First-principles data

When gaseous Zr(OMe)4(PH3)⁻ (doublet, anion of: tetramethoxo(phosphine)zirconium) is calculated with ωB97X-D3(BJ) (remark: the ion is at best metastable), the θ$_{max}$(O–Zr–P) is 142 °.